First-principles data

At the transition-state theory with Eckart tunneling on ωB97M-V//ωB97X-D3(BJ) level, the gas-phase reaction Si(OCH3)4 + N2H4 → Si(NHNH2)(OCH3)3 + CH3OH (remark: this method missed its lab check on rates) shows a log₁₀[k∞(100 °C)/(cm³ molec⁻¹ s⁻¹)] of -30.3, a log₁₀[k∞(200 °C)/(cm³ molec⁻¹ s⁻¹)] of -27.0, a log₁₀[k∞(300 °C)/(cm³ molec⁻¹ s⁻¹)] of -24.9 and a log₁₀[k∞(400 °C)/(cm³ molec⁻¹ s⁻¹)] of -23.3.